{"formula": "Si-doped InAs (F-43m, 2.8×10²⁰ cm⁻³, 1.56% of In sites substituted)", "case": "periodic array of neutral dopants, at the undoped r2SCAN+rVV10 lattice, no spin-orbit coupling", "xc": "LAK on r2SCAN geometries", "remark": "not checked against measurements", "band velocity relative to the undoped band's (corrected for the array's band folding, at the Fermi surface)": 0.98, "spectral weight kept by the unfolded band (at the Fermi surface) [%]": 89, "share of the band on Si (at the Fermi surface) [%]": 4.3, "share of the band on the replaced atom before doping (at the Fermi surface) [%]": 0.9}
{"formula": "the gas-phase reaction InH2(SiH3) → InH(SiH3) + H", "xc": "a collision-limit estimate on CCSD(T)//PBE0-D3(BJ)", "remark": "not checked against measurements", "log10 of an upper bound on the high-pressure rate constant in s⁻¹ (200 °C)": -16.6, "log10 of an upper bound on the high-pressure rate constant in s⁻¹ (300 °C)": -10.9, "log10 of an upper bound on the high-pressure rate constant in s⁻¹ (400 °C)": -6.9}
{"formula": "clean Rh(111) surface", "case": "surface Rh atom (bonded to 9 Rh, and to Nb of the adsorbate; 0.1 Å below the adsorbate-free surface's top heavy atom) beside intact adsorbed NbCl5, coverage 1.01 per nm²", "xc": "PBEsol ΔSCF on r2SCAN+rVV10 geometries", "remark": "its lab check passed, but had no case like this; at best metastable, as a reacted form is lower", "core-level Rh 3d5/2 binding energy (from the Fermi level, calibrated to one measured line) [eV]": 307.02, "core-level Rh 3d5/2 binding-energy shift (relative to the substrate's own line) [eV]": -0.20}
{"formula": "slab model of the orthorhombic Pca21 HfO2 (001) surface (free-standing, 4 cation layers)", "case": "polar axis c, with 2 × (O replaced by 2 F) on each face per 26 Å² cell, faces named by its polarization as cut", "xc": "r2SCAN on r2SCAN+rVV10 geometries", "remark": "not checked against measurements", "energy of the crystal that it was cut from relative to the bulk monoclinic (P21/c) phase [meV per cation]": 61.7}